AlInP2(100) (P-4m2) [zincblende (110)] covered by KMgF3(110) (Pm-3m), coincidence cell 2 was studied in r2SCAN+rVV10, where its work of separation equals 1.24 J/m², its shortest interfacial contact distance equals 1.82 Å and its interfacial dipole equals -1.47 eV.

the monolayer MoSSe (Se side down)/HfTe2 interface was studied in r2SCAN+rVV10, where its unrelaxed W_sep equals 0.267 J/m², its height of the monolayer above the substrate surface equals 3.60 Å, its WF of the contact equals 4.88 eV and its vacuum-level shift ΔE_vac upon sheet adsorption equals 0.707 eV.

rock-salt hafnium monocarbide was studied in DFT-r2SCAN, where its modulus of rigidity (G) equals 195 GPa and its Young's modulus E equals 463 GPa. In experiments on HfC (Fm-3m), the shear modulus is 179 GPa (rock salt) and the Young's modulus is 460 GPa.

Sc5Co2Bi (P4/mmm) was studied in r2SCAN+rVV10, where its modulus of rigidity (G) equals 46 GPa and its Young's modulus E equals 114 GPa.

Within r2SCAN+rVV10 with HSE06 band edges, P3221 SiO2(01-11) on I23 Bi12GeO20(100) is found to have a barrier height for holes going from SiO2 to Bi12GeO20 of -1.37 eV and a barrier height for electrons going from Bi12GeO20 to SiO2 of 3.12 eV.

LuYO3 (P63/mmc) was studied in DFT-HSE06, where its calculated minimum vertical gap between the valence and conduction bands equals 4.81 eV.

Within r2SCAN+rVV10 with HSE06 band edges, a film of MgAl2O4(100) (Fd-3m) on Bi2Al4O9(001) (Pbam), coincidence cell 3 is found to have a barrier height for holes going from MgAl2O4 to Bi2Al4O9 of -1.23 eV and a barrier height for electrons going from Bi2Al4O9 to MgAl2O4 of 2.18 eV.

Zn0.9375Mg0.0625Se/In0.4375Al0.375Ga0.1875P on In0.75Ga0.25P(110) was studied in HSE06 + SOC, where its barrier height for holes going from Zn0.9375Mg0.0625Se to In0.4375Al0.375Ga0.1875P equals -0.413 eV, its calculated band gap E_g of Zn0.9375Mg0.0625Se equals 2.16 eV and its calculated band gap E_g of In0.4375Al0.375Ga0.1875P equals 2.03 eV.

Within HSE06 + SOC, GaAs0.5Sb0.5/AlAs on AlAs0.99Sb0.01(110) is found to have a barrier height for electrons going from GaAs0.5Sb0.5 to AlAs of 0.0549 eV, a barrier height for holes going from GaAs0.5Sb0.5 to AlAs of 1.24 eV, a calculated band gap E_g of GaAs0.5Sb0.5 of 0.698 eV and a calculated band gap E_g of AlAs of 1.99 eV.

Zr13Be4B22 (P-6) was studied in DFT-r2SCAN, where its energy released on reaction with solid magnesium equals 0.00 eV per Mg atom and its relative mass increase Δm/m_0 for the first Mg uptake step equals 0.0 %.

a film of SnF4(001) (I4/mmm) on CuInSe2(110) (I-42d) was studied in r2SCAN+rVV10 with HSE06 band edges, where its barrier height for holes going from SnF4 to CuInSe2 equals -5.21 eV and its barrier height for electrons going from CuInSe2 to SnF4 equals -0.405 eV.

Within r2SCAN+rVV10, ZnSb2O6(100) (P4_2/mnm) covered by TiW(100) (Fd-3m) [bcc (100)] (remark: this method failed a lab check: work of separation) is found to have a work of separation of 4.38 J/m².

Within r2SCAN+rVV10 with HSE06 band edges, a film of CuBr(110) (F-43m) on BeTe(110) (F-43m) is found to have a barrier height for holes going from CuBr to BeTe of -0.643 eV and a barrier height for electrons going from BeTe to CuBr of -0.840 eV.

GaSb0.625P0.375/GaAs on a (001) GaAs substrate was studied in HSE06 + SOC, where its barrier height for electrons going from GaSb0.625P0.375 to GaAs equals -0.258 eV and its calculated band gap E_g of GaAs equals 1.30 eV.

Within r2SCAN+rVV10 with HSE06 band edges, a film of La2O3(0001) (P-3m1) on SrGd2O4(001) (Pnma) (remark: 4f levels left out) is found to have a barrier height for holes going from La2O3 to SrGd2O4 of 0.257 eV and a barrier height for electrons going from SrGd2O4 to La2O3 of 0.444 eV.

Within r2SCAN+rVV10 with HSE06 band edges, a W(100) (Pm-3n)/ZnO(10-10) (P6_3mc) Schottky contact (remark: this method failed a lab check: a barrier's change between two metals on one substrate) is found to have a φ_Bn of 0.0699 eV and a φ_Bp of 2.45 eV. In the lab, W on ZnO shows a Schottky barrier for electrons of 0.49 eV ((0001) face, UV ozone cleaned, air exposed; ideality factor 3.2, I-V).